HgZnSSe (R3m), uniaxially strained by -2.4% along [0001] by PET-OMAD-S (machine-learned potential) -> lowest optical phonon at the zone centre (negative if imaginary) 31.02 cm⁻¹
1T-TaSe2 (P-3m1), -1.5% equibiaxial strain in (0001) by LDA -> lowest optical phonon at the zone centre (negative if imaginary) 159.7 cm⁻¹
hafnium titanium iridium silicide Hf2Ti5IrSi8 (Pm) by PBEsol -> lowest optical phonon at the zone centre (negative if imaginary) 66.61 cm⁻¹
magnesium cobalt oxide MgCoO2 (Ama2) by MACE-MPA-0 (machine-learned potential) -> lowest optical phonon at the zone centre (negative if imaginary) 37.88 cm⁻¹
2H-AgCoO2 (P63/mmc), +2.25% biaxial strain in the (0001) plane by r2SCAN -> lowest optical phonon at the zone centre (negative if imaginary) 39.15 cm⁻¹
InFe2GaO6 (P-3m1) by MACE-MPA-0 (machine-learned potential) -> lowest optical phonon at the zone centre (negative if imaginary) 65.88 cm⁻¹
tantalum vanadium carbide TaVC2 (P4/mmm) by PET-OMat-S (machine-learned potential) -> lowest optical phonon at the zone centre (negative if imaginary) 199.7 cm⁻¹
sodium copper sulfide NaCuS (P4/nmm) by LDA -> lowest optical phonon at the zone centre (negative if imaginary) 95.87 cm⁻¹